DFT results

compound	case	method	remark	reactant complex energy with respect to the isolated molecule and the empty glass [eV]
amorphous Hf2Si2O5N2	reaction Hf-N + H2O → Hf-OH + H-N of one molecule with one Hf-N bond, at one 2.12 Å bond picked as typical, with the attacked Hf bonded to 3 O and 2 N, and the leaving N to 1 Si and 2 Hf at angles of 99° and 135° to the bond	r2SCAN+rVV10	not checked against measurements; a learned potential made the glass; the search is unsure in glasses with a metal	0.20
Al₂SiO₅ in non-crystalline form	reaction Si-O + H2O → Si-OH + H-O of one molecule with one Si-O bond, for one 1.57 Å Si–O bond chosen for a low-energy transition state, attacked Si bonded to 4 O, leaving O bonded to 1 Si and 1 Al with a bond angle of 147°	rev-vdW-DF2 on r2SCAN+rVV10 geometries	not checked against measurements; a learned potential made the glass; other bonds change too; the search is unsure in glasses with a metal	-0.90
organosilicate glass (SiCOH) in porous form (methyl:Si = 2:3, cell formula Si₂₇C₁₈O₄₅H₅₄)	reaction Si-CH3 + NH3 → Si-NH2 + CH4 of one molecule with one Si-CH3 bond, representative scissile bond of 1.83 Å, attacked Si center bearing 3 O and 1 C, departing C bearing 3 H and 1 Si, angled 110°, 110° and 112° from that bond	r2SCAN+rVV10	not checked against measurements; the glass is a bond-switching model	-0.33
B- and P-doped silica glass with B:P:Si = 3:2:14 (simulated as Si₂₈B₆P₄O₇₅)	reaction P-O + H2O → P-OH + H-O of one molecule with one P-O bond, for one 1.56 Å bond taken as typical, with O (linking 1 P and 1 Si at 147°) displaced from the attacked P (4-fold coordinated by O)	rev-vdW-DF2 on r2SCAN+rVV10 geometries	not checked against measurements; the glass is a bond-switching model; other bonds change too	-0.60
amorphous SiCN:H with a hydrogen content of 39 at.% (simulation cell Si₃₆N₂₂C₂₈H₅₄)	reaction Si-C + HF → Si-F + H-C of one molecule with one Si-C bond, one representative bond, r = 1.85 Å, attacked atom Si (neighbors H ×1, N ×1, C ×2), leaving atom C (neighbors H ×1, Si ×3, angles to the bond 106°/110°/116°)	PBE0-D3(BJ) on r2SCAN+rVV10 geometries	not checked against measurements; the glass is a bond-switching model	-0.63
amorphous SiCN:H with a hydrogen content of 21 at.% (simulation cell Si₄₆N₃₂C₂₆H₂₈)	reaction Si-N + H2O → Si-OH + H-N of one molecule with one Si-N bond, one representative 1.81 Å bond, attacked Si coordinated by 3 N and 1 C, leaving N by 3 Si at 113° and 121° to that bond	r2SCAN on r2SCAN+rVV10 geometries	not checked against measurements; the glass is a bond-switching model; other bonds change too; this glass's gap and easiest reactions may be those of defects	-0.18
amorphous silicon nitride with excess silicon and 13 at.% incorporated H (SiN:H, simulated as Si₅₂N₅₆H₁₆)	reaction Si-N + HF → Si-F + H-N of one molecule with one Si-N bond, at one 1.79 Å bond picked for a low product, with the attacked Si bonded to 3 N and 1 Si, and the leaving N to 3 Si at angles of 111° and 128° to the bond	r2SCAN+rVV10	not checked against measurements; the glass is a bond-switching model	-0.31
amorphous SiOCN with 11% H (modelled as Si40O40N18C10H14)	reaction Si-C + H2O → Si-OH + H-C of one molecule with one Si-C bond, at one 1.86 Å bond picked as typical, with the attacked Si bonded to 2 O, 1 N and 1 C, and the leaving C to 2 H and 2 Si at angles of 109°, 110° and 112° to the bond	r2SCAN+rVV10	not checked against measurements; the glass is a bond-switching model	-0.80
TiO₂ in non-crystalline form	reaction Ti-O + H2O → Ti-OH + H-O of one molecule with one Ti-O bond, scission of a representative 1.77 Å bond, with 6 O around the attacked titanium and 2 Ti subtending 155° at the leaving oxygen	PBE0-D3(BJ) on r2SCAN+rVV10 geometries	not checked against measurements; a learned potential made the glass; other bonds change too; the search is unsure in glasses with a metal	0.27
Si₃N₄ in non-crystalline form	reaction Si-N + H2S → Si-SH + H-N of one molecule with one Si-N bond, a single typical 1.81 Å bond between the attacked Si (bound to 4 N) and the leaving N (bound to 3 Si, angles to the bond 114° and 125°)	r2SCAN on r2SCAN+rVV10 geometries	not checked against measurements; a learned potential made the glass; other bonds change too	4.32
organosilicate glass (SiCOH) with CH2 as a quarter of its bridges (modelled as Si32C16O48H32)	reaction Si-O + H2 → Si-H + H-O of one molecule with one Si-O bond, at one 1.63 Å bond picked for a low transition state, with the attacked Si bonded to 3 O and 1 C, and the leaving O to 2 Si at an angle of 138° to the bond	r2SCAN on r2SCAN+rVV10 geometries	not checked against measurements; the glass is a bond-switching model	-0.04
organosilicate glass (SiCOH) with one methyl group to three Si (modelled as Si30C10O55H30)	reaction Si-O + H2 → Si-H + H-O of one molecule with one Si-O bond, at one 1.6 Å bond picked as typical, with the attacked Si bonded to 4 O, and the leaving O to 2 Si at an angle of 164° to the bond	PBE0-D3(BJ) on r2SCAN+rVV10 geometries	not checked against measurements; the glass is a bond-switching model	-0.07
amorphous HfSiO4	reaction Si-O + H2 → Si-H + H-O of one molecule with one Si-O bond, at one 1.59 Å bond picked for a low transition state, with the attacked Si bonded to 4 O, and the leaving O to 1 Si and 1 Hf at an angle of 103° to the bond	rev-vdW-DF2 on r2SCAN+rVV10 geometries	not checked against measurements; a learned potential made the glass; the search is unsure in glasses with a metal	0.06
SiO₂ in non-crystalline form	reaction Si-O + HCl → Si-Cl + H-O of one molecule with one Si-O bond, attack on the Si of an SiO4 unit at one 1.62 Å bond chosen for a low saddle point, leaving O shared by 2 Si with a bridging angle of 128°	rev-vdW-DF2 on r2SCAN+rVV10 geometries	not checked against measurements; a learned potential made the glass	-0.27
ZrSiO₄ in non-crystalline form	reaction Si-O + H2O → Si-OH + H-O of one molecule with one Si-O bond, one bond selected for low product energy, r = 1.62 Å, CN(attacked Si) = 4 O, CN(leaving O) = 1 Si + 2 Zr, angles to the bond at the leaving atom 90° and 171°	r2SCAN+rVV10	not checked against measurements; a learned potential made the glass; other bonds change too; the search is unsure in glasses with a metal	-0.77
P-doped silica glass (PSG, atomic P/Si = 1/8, Si₃₂P₄O₇₄ supercell)	reaction P-O + H2O → P-OH + H-O of one molecule with one P-O bond, for one 1.56 Å P–O bond chosen for a low-energy transition state, attacked P bonded to 4 O, leaving O bonded to 1 P and 1 Si with a bond angle of 153°	PBE0-D3(BJ) on r2SCAN+rVV10 geometries	not checked against measurements; the glass is a bond-switching model	-0.48